Simulation summary

Q: What does PBE+U give for strontium gallium vanadium oxide (Sr$_3$GaVO$_7$) (I4mm, no. 107)?
A: The atomic volume is 13.2 Å³/atom.

Q: What does PW91 give for tantalum niobium carbide (Ta$_2$NbC$_3$) (I4/mmm, no. 139)?
A: The average DOS within approximately ±0.2 eV of the Fermi level is 0.288 states/eV per atom.

Task: estimate the PBEsol result for ordered Cd$_{0.4}$Mg$_{0.6}$Se$_{0.6}$Te$_{0.4}$ (R3m, no. 160).
Answer: CBM effective mass 0.13 m₀

Task: estimate the LDA result for tungsten molybdenum sulfide (W$_2$MoS$_6$) (P3m1, no. 156) ((0001) plane strained biaxially by +3%, remaining dimensions unchanged).
Answer: elastic strain energy 27.64 meV per atom and mean in-plane stress σ$_∥$ (positive = tensile) 8.495 GPa

Q: What does PBEsol give for MnRu$_2$Al intermetallic (I4/mmm, no. 139) ((001) in-plane biaxial strain of -3%)?
A: The out-of-plane strain ε$_⊥$ for the (001) orientation is 3.054 %.

Q: What does RPBE give for YScIn2N4 (C2) (remark: doubtful: it includes the strain energy of another functional's geometry)?
A: The formation energy from the elements is -0.55 eV per atom.

Q: What does SCAN give for a sheet of Hf2TiS3Se3?
A: The ionization potential (IP) is 5.95 eV.

Task: estimate the rev-vdW-DF2 result for ordered ReS0.75Se1.25 (P3m1, #156).
Answer: calculated E$_{gap}$ 0.00 eV

Q: What does PBE give for a 2D sheet of Ba$_3$ICl$_5$?
A: The calculated E$_{gap}$ is 4.96 eV.

Task: estimate the PBEsol result for NiCuIn (P3m1) (at 15 GPa).
Answer: average DOS within approximately ±0.4 eV of the Fermi level 0.462 states/eV per atom

Task: estimate the PBEsol result for SrMg2CO (P3m1) (-1.6% biaxial strain in the (10-10) plane).
Answer: atomic volume 15.1 Å³/atom

Task: estimate the BLYP result for Fe$_3$Sn intermetallic (P6$_3$/mmc, no. 194) (ferromagnetic).
Answer: average DOS within approximately ±0.2 eV of the Fermi level 0.599 states/eV per atom, spin polarisation in the vicinity of the Fermi level 0.65 % and highest spin moment of any atom 2.395 μ_B
In the lab, Fe3Sn (D0_19, P63/mmc) shows an ordered moment of 2.27 μB (for Fe, 77 K).

Task: estimate the r2SCAN+rVV10 result for Sn3SSeTe (P3m1).
Answer: formation energy from the elements -0.39 eV per atom

Q: What does LDA give for ordered NiGe$_{0.5}$Si$_{0.5}$ (Pmc2$_1$, no. 26)?
A: The average DOS within approximately ±0.2 eV of the Fermi level is 0.283 states/eV per atom.

Task: estimate the PBEsol result for PtSn3P2 (P1) (-1.6% biaxial strain in the (001) plane).
Answer: atomic volume 22.2 Å³/atom

Q: What does PET-MAD-S 1.6+D3(BJ) (machine-learned potential) give for Al$_3$PAs$_2$ (Cc, no. 9)?
A: The shear modulus (VRH average) is 42.77 GPa, the Hill Young's modulus E$_H$ is 107.4 GPa, the max. Γ phonon freq. (computed cell) is 420.4 cm^-1 and the energy per atom referenced to the Imm2 atomic arrangement is -0.333 meV per atom.